Simulation summary

Cu2Sb-type manganese aluminum germanide (No. 129), Ni on the Al site (NiAl), 1 in 8 by DFT (LDA) (remark: doubtful: it includes the strain energy of another functional's geometry) → substitution energy 0.4 eV
MgRh2Pt (No. 123), Pb on the Mg site (PbMg), 1 in 8 by DFT (LDA) (remark: doubtful: it includes the strain energy of another functional's geometry) → substitution energy 1.7 eV